| Compound | System | Functional | Remark | ¹⁷O QCC (C_Q) [MHz] |
|---|---|---|---|---|
| non-crystalline InGaZnO₄ formed by cooling at 270 kelvin per picosecond | O atom (bonded to 1 Ga and 2 Zn; to 1 In, 1 Ga and 2 Zn without the defect; 2.46 Å from the defect) at an O vacancy (charge +2; the missing O was bonded to 1 Ga and 2 Zn; nearest metals Zn at 2.2 Å, Zn at 2.4 Å, Ga at 2.5 Å, Ga at 2.7 Å and Ga at 2.7 Å) | HSE06 on r2SCAN geometries | such values missed their lab check; a learned potential made the glass; includes a lasting rearrangement of the glass | 5.42 |